[r2SCAN+rVV10] trimethyl(pyrrolidino)silane adsorbed on hydroxylated anatase TiO2(001), with 4.7 terminal OH per nm², coverage 0.78 per nm², reacted: SiC7H18N (with H from the surface, unbound) (remark: not checked against measurements; the real surface's reconstruction is left out; other products may be lower): reactive adsorption energy from the gas (negative if exothermic) = -1.46 eV
[HSE06 on r2SCAN geometries] Hf-doped β-Ga2O3 (C2/m, 2.5% of Ga sites substituted, 9.5×10²⁰ cm⁻³), periodic array of neutral dopants, site beside 6 O, at the undoped r2SCAN lattice, no spin-orbit coupling (remark: not checked against measurements): Fermi level above the conduction band edge (undoped host with as many electrons in jellium) = 1.071 eV
[ωB97M-V//PBE0-D3(BJ)] the gas-phase reaction cyclo[C(CH(CH3)2)CH2CH2C(CH3)CHCH] → cyclo[C(CH(CH3)2)CHCH2C(CH2)CHCH] + H2 (remark: not checked against measurements): reaction enthalpy at 298 K = 124.0 kJ/mol
[r2SCAN+rVV10] clean Ru(0001), trichloro(cyclopentadienyl)hafnium adsorbed on a full inhibitor layer of aniline (bound by aniline → C6H6N* + ½ H2; 1.9 per nm²), less one molecule per cell,, 1.57 nm² cell (remark: not checked against measurements): molecular adsorption energy (negative if bound) = -2.68 eV
[r2SCAN-D4//ωB97X-D3(BJ)] gaseous AlMe, name: methylaluminium: adiabatic ionization energy = 7.56 eV
[HSE06 + Boltzmann transport with a constant mean free path] Al12W (space group #204), r2SCAN structure (remark: the same calculation in r2SCAN missed its lab check): apparent carrier density from the size of the mean Hall coefficient at 295 K = 0.908 ×10²² cm⁻³, Hall mobility at 295 K per nm of mean free path = 2.88 cm²/(V s)
[rev-vdW-DF2] 2L BN (parallel, Ab/Bc), sites lettered from the bottom, anions in capitals (remark: not checked against measurements; sensitive to the choice of valence shells): interlayer spacing between the facing atomic planes = 3.284 Å
[harmonic transition-state theory on rev-vdW-DF2] elementary step cyclo[CH(SiH2)CHCHCHCH]* → c-C5H5* + SiH2* on the silicon-terminated tetragonal MoSi2(112) surface (remark: this method missed its lab check on barriers; the surface itself rearranges; no saddle, as the path falls straight to the products): log10 of the forward rate constant in s⁻¹ (200 °C) = 4.4, log10 of the forward rate constant in s⁻¹ (300 °C) = 6.3, log10 of the forward rate constant in s⁻¹ (400 °C) = 7.7, log10 of the backward rate constant in s⁻¹ (300 °C, per site at unit coverages) = 7.9
[PBE0-D3(BJ)/SMD//B3LYP-D4] Si(SiH3)F2-SiH3 + 2 HF (aqueous Si–Si cleavage, Si cluster model), 3 further explicit waters, etchant at 1 mol/L, its parts already together, associative path (remark: this method missed its lab check; the change with temperature is unreliable): log10 of the Eyring rate per bond in s⁻¹ (80 °C, 1 mol/L of preassociated etchant) = -2.4
[PBEsol ΔSCF on r2SCAN geometries] 4H-carborundum, fluorine at the carbon position next to the carbon vacancy (FC–VC), 4H polytype, charge +3, on the C site with 4 Si at 1.89 Å and the C site with 4 Si at 1.88 to 1.90 Å, atom: C with 4 Si at 1.84 to 1.92 Å, 3.0 Å from the defect (remark: such values missed their lab check): core-level C 1s binding-energy shift (relative to the same site in the perfect crystal) = 1.38 eV, core-level C 1s binding-energy shift (relative to the mean over C's sites in the perfect crystal) = 1.36 eV
[transition-state theory on r2SCAN+rVV10] Si(100)-(2×1), with one OH and one H on each dimer, and every OH on the same side of the row, reaction BuSH → SBu* + H* (by S-H scission, opening one of the surface's Si-Si bonds; BuSH = butanethiol), 1.18 nm² cell, gas at 10 Pa (remark: this method missed its lab check on sticking probabilities; with estimated vibrations): log10 of the prefactor of the reaction from the adsorbed state in s⁻¹ (250 °C) = 11.9, log10 of the rate constant of the reaction from the adsorbed state in s⁻¹ (250 °C) = -3.4
[B2GP-PLYP-D3(BJ)//ωB97X-D3(BJ)] the gas-phase dissociative electron attachment e⁻ + RuCpMe(CO)2 → RuCp(CO)2 + CH3⁻ (remark: not checked against measurements): thermochemical threshold energy at 0 K = 2.47 eV
[HSE06 (partly with r2SCAN force constants) + T-matrix and Boltzmann transport] gallium mononitride (GaN), oxygen at the nitrogen position (ON), charge +1, no free-carrier scattering, 1e20 defects/cm³, 300 K, relaxation-time approximation (remark: the same calculation in r2SCAN missed its lab check on dopants that give free carriers; the defect's scattering is probably a little low): phonon frequency (below which 50% of the heat is carried) = 2.7 THz, phonon mean free path (below which 50% of the heat is carried) = 610 nm
[r2SCAN + Boltzmann transport with a constant relaxation time] Pd4BaB (space group #62), r2SCAN structure, axes b < a < c (remark: this method missed its lab check on Hall coefficients for a constant mean free path; the mean Hall coefficient's sign depends on the scattering that is assumed; so anisotropic that a polycrystal's value can lie far from the mean): ordinary weak-field Hall coefficient at 295 K (negative if electron-like) (field along a) = 11.4 ×10⁻¹⁰ m³/C, ordinary weak-field Hall coefficient at 295 K (negative if electron-like) (field along b) = -5.33 ×10⁻¹⁰ m³/C, ordinary weak-field Hall coefficient at 295 K (negative if electron-like) (field along c) = -8.47 ×10⁻¹⁰ m³/C, ordinary weak-field Hall coefficient at 295 K (negative if electron-like) (averaged over directions) = -0.803 ×10⁻¹⁰ m³/C
[rev-vdW-DF2//r2SCAN+rVV10] hydroxylated m-ZrO2(-111) with 4.5 bridging OH/nm², bis(ethylcyclopentadienyl)ruthenium adsorbed on a full inhibitor layer of aniline (bound by aniline + OH* → C6H6N* + H2O; 2.3 per nm²), less one molecule per cell,, 1.33 nm² cell (remark: not checked against measurements): molecular adsorption energy (negative if bound) = -1.04 eV
[optB88-vdW//rev-vdW-DF2] COH* dissociation into OH* and C* on the Si/Ti-terminated Ti5Si3(0001) surface (remark: not checked against measurements; the program warned about an electronic state): reaction energy (each species adsorbed separately) = -2.42 eV
[PBE0-D3(BJ)] the gas-phase reaction MoCl4(PMe3)2 + SiH4 → MoHCl3(PMe3)2 + SiH3Cl (remark: not checked against measurements): reaction enthalpy at 298 K = 9.0 kJ/mol, reaction entropy at 298 K and 1 bar = 9 J/(mol K)
[r²SCAN] iridium (Ir) (space group #225), oxygen substituting for iridium at an off-centre position, 108-site supercell: middle principal value of the elastic dipole tensor = 1.8 eV, highest principal value of the elastic dipole tensor = 1.8 eV
[rev-vdW-DF2] SiH3(NMe2) adsorbed on bare RuAl(110), coverage 1.00 per nm², intact (remark: the same calculation in r2SCAN+rVV10 missed its lab check; at best metastable, as a reacted form is lower in r2SCAN+rVV10): adsorption energy (negative if bound) = -1.02 eV
[r²SCAN] Y-doped polar orthorhombic HfO2 (Pca2₁) with Y on 6.25% of cation sites and charge-compensating vacancies on 1.56% of O sites, (001) film at +2% biaxial strain, one quasi-random Hf30Y2O63 cell, single domain, axis 1 the long one and 3 along the polarization as counted from fluorite (remark: not checked against measurements): piezoelectric constant d33,f of a clamped film (along its normal) = -5.79 pm/V
[ωB97X-D3(BJ)] gaseous NEt⁺, doublet, rearranged, cation of: ethylnitrene: Hirshfeld charge on the N atom = 0.10 e, Hirshfeld spin population on the N atom = 0.69
[PBE0-D3(BJ)//ωB97X-D3(BJ)] the gas-phase ligand exchange RhF6 + AlCl3 → RhClF5 + AlCl2F (remark: not checked against measurements; a lower saddle may exist): transition-state enthalpy at 298 K (relative to the separated reactants, quartet path, step 2 of 2) = -128.9 kJ/mol
[HSE06 on r2SCAN+rVV10 geometries] Mg/Si co-doped rocksalt AlN with 25% Mg and 25% Si on the cation sites, stress-free, one quasi-random Al24Mg12Si12N48 cell (remark: the same calculation in r2SCAN+rVV10 missed its lab check): energy relative to the wurtzite phase = 332.2 meV per formula unit
[rev-vdW-DF2] 1T-SnSe2 (monolayer, free-standing), defect: Sn adatom (remark: depends on the cell's size; a carrier spreads over the cell; such values missed their lab check): transition level above valence band (+2/+1) = -0.20 eV, transition level below conduction band (+2/+1) = 0.91 eV, transition level relative to the vacuum level (+2/+1) = -6.37 eV, transition level above valence band (+1/0) = 0.29 eV, transition level below conduction band (+1/0) = 0.42 eV, transition level relative to the vacuum level (+1/0) = -5.88 eV
[PBEsol on rescaled r2SCAN geometries] an extra H atom in amorphous Ti35Si22N43, in one cell, at the highest saddle of the easiest endless path, with nearby atoms Si 1.89, Ti 2.20, Ti 2.37, Ti 2.49, Ti 2.78 Å away, without zero-point energy (remark: not checked against measurements; for H in metallic glasses such barriers are mostly above the measured ones; a learned potential made the glass): activation energy of permeation (per atom, from H2 gas) = 0.73 eV, activation energy of diffusion = 1.05 eV
[scalar-relativistic r2SCAN] two-atom system of uncharged He and Mn in free space, lowest electronic state found, spin-unrestricted: net number of unpaired spins (1.3 Å apart) = 5, net number of unpaired spins (1.4 Å apart) = 5, net number of unpaired spins (1.5 Å apart) = 5, net number of unpaired spins (1.6 Å apart) = 5, net number of unpaired spins (1.8 Å apart) = 5, net number of unpaired spins (2 Å apart) = 5
[a collision-limit estimate on CCSD(T)//PBE0-D3(BJ)] the gas-phase reaction Sn(EtCp)2 → Sn(EtCp) + EtCp (remark: not checked against measurements): log10 of an upper bound on the high-pressure rate constant in s⁻¹ (200 °C) = -9.6, log10 of an upper bound on the high-pressure rate constant in s⁻¹ (300 °C) = -4.3, log10 of an upper bound on the high-pressure rate constant in s⁻¹ (400 °C) = -0.6
[LAK with a full core hole on r2SCAN geometries] amorphous In2O3, mean spectrum of 8 random O atoms, defect-free, quenched sample 1, 1 eV broadening, energy scale calibrated to ZnO's measured peak (remark: not checked against measurements; a learned potential made the glass): peak cross-section of the O K-edge absorption (1st of 2 peaks) = 1.02 Mb, peak cross-section of the O K-edge absorption (2nd of 2 peaks) = 0.70 Mb
[r2SCAN with HSE06 band edges] magnesium aluminium oxide spinel (space group #227), nitrogen at the oxygen position (NO) (remark: this method missed its lab check on levels): zero phonon line (electron capture at charge 0) = 4.29 eV, relaxation energy (electron capture at charge 0) = 1.32 eV, mean phonon energy (electron capture at charge 0) = 80 meV, lower bound on the Huang Rhys factor (electron capture at charge 0) = 16.6, classical barrier to nonradiative capture (electron capture at charge 0) = 1.67 eV, emission width at 300 K (electron capture at charge 0) = 0.80 eV
[r2SCAN+rVV10 on rescaled rev-vdW-DF2 geometries] As in place of one Si atom in the top plane of the Ru/Si-terminated CsCl-type RuSi(110) surface (remark: the same calculation in rev-vdW-DF2 missed its lab check on pure metals): substitution energy (As taken from gaseous AsH3 minus 3/2 H2, Si returned to solid Si) = -0.52 eV, segregation energy (from the like site 4.2 Å deep, negative if this site is favored) = -1.52 eV
[rev-vdW-DF2] CH2CCHC(CH2)O_ads on molybdenum (110): shortest bond from adsorbate C to surface Mo = 2.19 Å, shortest bond from adsorbate O to surface Mo = 2.12 Å, longest C-C bond length within the adsorbate = 1.50 Å, C-O bond length within the adsorbate = 1.39 Å
[DFT-LDA] Sc-doped polar orthorhombic ZrO2 (Pca2₁) with Sc on 6.25% of cation sites and charge-compensating vacancies on 1.56% of O sites, (001) film at -1% biaxial strain, one quasi-random Zr30Sc2O63 cell, uniform polarization reversal with the polar and spacer layers swapping roles (remark: the same calculation in r2SCAN+rVV10 missed its lab check; real films switch at far lower fields): intrinsic coercive field from the path's steepest slope (forward) = 8.7 MV/cm, intrinsic coercive field from the path's steepest slope (backward) = 7.3 MV/cm